First-principles data

1. Au2InBS4 (I-4): mTASK theoretical bandgap energy 1.0 eV
2. GaAl3In2As4P2 (Cm), at 2 GPa: DFT (r2SCAN) theoretical bandgap energy 1.2 eV